{"formula": "hafnium oxide", "sg": "P42/nmc", "xc": "vdW-DF-C09", "energy relative to the Pca21 structure [meV/atom]": 27.67}